{"compound": "Sb_Zn-doped MgZnO₂ (Pmc2_1, 3.12% of Zn sites, 6.6×10^20 cm^-3)", "system": "ordered alloy, periodic array of neutral dopants, at the undoped r2SCAN lattice, site symmetry m", "method": "r²SCAN", "remark": "not checked against measurements; another form is close in energy, and other methods may prefer it", "mean bond distance between the antimony atom and its first neighbours [angstrom]": 2.140, "d_min(Sb–NN) [angstrom]": 2.136, "longest Sb nearest-neighbor bond length [angstrom]": 2.147, "Sb off-centering distance [angstrom]": 0.07, "average nearest-neighbor distance of the replaced atom in the undoped crystal [angstrom]": 1.982, "average linear lattice strain if the cell were allowed to relax [%]": 0.355}